Simulation summary

| Crystal | Case | Functional | Remark | Result |
|---|---|---|---|---|
| non-crystalline InGaZnO4 | O atom (bonded to 2 In and 1 Ga; to 3 In and 1 Ga without the defect; 1.97 Å from the defect) at interstitial H (charge -1; as a hydroxyl; nearest metals Zn at 2.4 Å, In at 2.6 Å, In at 2.6 Å, Zn at 2.8 Å and In at 3.2 Å) | DFT-r2SCAN | such values missed their lab check; a learned potential made the glass; it may ionize in a larger cell; metals trap two of the electrons, and in HSE06 such forms are almost never as stable as charge +1; includes a lasting rearrangement of the glass | ¹⁷O quadrupolar coupling constant C_Q 3.13 MHz; quadrupolar asymmetry parameter η_Q 0.33 |
| β-Si3N4(0001) with 6.0 OH/nm² and 6.0 NH/nm² | reaction O-H* + MoO2Cl2 → O-MoO2Cl* + HCl at a full inhibitor layer of (dimethylamino)trimethylsilane (bound by SiMe3(NMe2) + H* → SiC3H9* + C2H7N; 2.0 per nm²), surface cell area 1.50 nm² | r2SCAN+rVV10 | not checked against measurements; from a constrained structure, not a true saddle; the slab has a lower form | TS energy relative to separated reactants 0.67 eV; activation barrier from the adsorbed state 1.07 eV |
| clean Ge(001)-2×1, strained by −3.0% in its plane | reaction BH3(g) → BH2* + H* (dissociative adsorption) at the two atoms of one dimer (bare Ge and bare Ge), 2.41 nm² cell | transition-state theory on r2SCAN+rVV10 | this method missed its lab check on barriers | lg(k/s⁻¹), adsorbed state → TS, at 300 °C 12.1; lg(k/s⁻¹), adsorbed state → TS, at 400 °C 12.2 |
| the reaction RuHF4* → RuF4* + H* on Ru(0001) | - | r2SCAN+rVV10//rev-vdW-DF2 | the same calculation in rev-vdW-DF2 missed its lab check; further bonds break past the saddle | activation energy from the adsorbed reactant 0.20 eV |
| monoclinic hafnia | magnesium-hydrogen pair (Mg_Hf–H_i), charge 0, spin 1/2, about C1 symmetry, nucleus: Hf with 7 O at 2.06 to 2.17 Å, 2.06 Å from the atom with the most spin | r2SCAN on HSE06 geometries | this charge is never the stable one | atomic spin population (Voronoi partitioning) -0.016 electrons |
| TiSi2(131) surface step SiCl2I2(ad) → SiClI2(ad) + Cl(ad) (Strukturbericht C54, Si/Ti-terminated, cell edges a < b < c) | - | harmonic transition-state theory on optB88-vdW//rev-vdW-DF2 | the same calculation in rev-vdW-DF2 missed its lab check on barriers; it probably has a faster way to split | log₁₀(k_−1/s⁻¹), reverse step, per site with θ = 1 for each reacting adsorbate, T = 300 °C -0.1; log10 of the reaction probability per gas-surface collision at 300 °C 0.0 |
| α-cristobalite SiO2(101) with 4.9 NH2 per nm² | band of the N-H stretch of NH2 bonded to Hf and Si (the higher in wavenumber of 2 such; one mode per cell) at the reacting site after the step N-H* + HfCl4 → N-HfCl3* + HCl, 1.6 nm² cell | r2SCAN+rVV10 | such values missed their lab check in r2SCAN+rVV10; one of several forms of this termination; the product may have lower forms | vibrational frequency in the harmonic approximation 3520 cm-1; anharmonic frequency (Morse estimate) 3364 cm-1; harmonic wavenumber after deuteration (H → D) 2584 cm-1 |
| In-doped rocksalt AlN with 25% of the cation sites substituted | stress-free, Al36In12N48 SQS supercell, one configuration | DFT-r2SCAN | the same calculation in r2SCAN+rVV10 missed its lab check | energy difference from the wurtzite phase, E − E_wurtzite 508.4 meV per formula unit |
| amorphous indium gallium zinc oxide with an atomic ratio of In:Ga:Zn = 4:1:1 | In atom (neighbours O at 2.04, 2.07, 2.10, 2.12 and 2.23 Å; nearest metal In at 3.19 Å; 2.45 Å from the defect) at an O vacancy (charge +1; the missing O was bonded to 3 In and 1 Zn; nearest metals In at 2.0 Å, In at 2.3 Å, Zn at 2.4 Å, In at 2.4 Å and Zn at 3.2 Å) | HSE06 on r2SCAN geometries | a learned potential made the glass; it may ionize in a larger cell; this form is never the stable one in HSE06 | s-orbital spin population in the atom's PAW sphere 0.004 electrons; p-projected spin density integrated over the atomic PAW sphere -0.001 electrons; d component of the site-projected spin magnetisation (PAW sphere) 0.000 electrons |
| amorphous In-Ga-Zn oxide (In:Ga:Zn = 5:1:3) | In atom (bonded to 5 O; 2.57 Å from the defect) at interstitial H (charge +1; as a hydroxyl; nearest metals Zn at 2.3 Å, In at 2.6 Å, In at 2.7 Å, In at 2.8 Å and In at 2.9 Å) | LAK on r2SCAN geometries | such values missed their lab check, which had only other elements; a learned potential made the glass | ¹¹⁵In quadrupolar coupling constant C_Q -80 MHz |
| amorphous oxide of In and Ga in the atomic ratio 1:5 | O atom (bonded to 2 In and 1 Ga at 1.91 to 2.09 Å), non-defective cell, melt-quench realization 2 | DFT-r2SCAN | such values missed their lab check; a learned potential made the glass | ¹⁷O quadrupolar coupling constant C_Q 5.41 MHz; quadrupolar asymmetry parameter η_Q 0.27 |
| gas-phase reaction Mn(EtCp)2 + HF → Mn(EtCp)F + EtCpH | - | transition-state theory on ωB97M(2)//PBE0-D3(BJ) | not checked against measurements; a ground state's spin is unsure; the products need a change of spin; the barrier from the reactants' complex may be much higher | common logarithm of the pseudo-unimolecular rate constant in s⁻¹ at 200 °C with the co-reactant at 100 Pa -13.4; common logarithm of the pseudo-unimolecular rate constant in s⁻¹ at 300 °C with the co-reactant at 100 Pa -10.5; common logarithm of the pseudo-unimolecular rate constant in s⁻¹ at 400 °C with the co-reactant at 100 Pa -8.4 |
| aqueous conversion of [Sc(H3SiO4)(H2O)5]²⁺ (octahedral, singlet, ligand bound by 1 O, protonated at O ×3) to [Sc(H3SiO4)(H2O)6]²⁺ (capped trigonal prismatic, singlet, ligand bound by 1 O, protonated at O ×3) | balanced by liquid water; ligand, in any protonation state: silicate | PBE0-D3(BJ)/SMD//B3LYP-D4 with no outer waters | not checked against measurements | standard-state Gibbs free energy change (25 °C) 15.7 kJ/mol |
| wurtzite GaN alloyed with Ca and Ta at 4.17% and 2.08% of the cation sites, respectively | stress-free, Ga45Ca2TaN48 SQS supercell, one configuration | DFT-HSE06 | not checked against measurements | stiffened longitudinal acoustic velocity along c 7.74 km s⁻¹ |
| amorphous oxide of In and Zn in the atomic ratio 1:2 | O atom (bonded to 4 Zn; 2.90 Å from the defect) at an O vacancy (charge 0; the missing O was bonded to 1 In and 3 Zn; nearest metals In at 1.9 Å, Zn at 2.0 Å, Zn at 2.5 Å, Zn at 2.6 Å and Zn at 3.3 Å) | DFT-r2SCAN | not checked against measurements; a learned potential made the glass; the structure isn't a minimum in HSE06; includes a lasting rearrangement of the glass; with the core hole its sign may differ | initial-state O 1s core-level binding energy shift relative to the O average in the defect-free film 0.10 eV; change in the atom's initial-state O 1s binding energy on introducing the defect 0.15 eV |
| gas-phase dissociation EtSH → C2H5 + SH | parent molecule: ethanethiol | B2GP-PLYP-D3(BJ)//ωB97X-D3(BJ) | not checked against measurements | bond cleavage energy at 0 K 3.02 eV |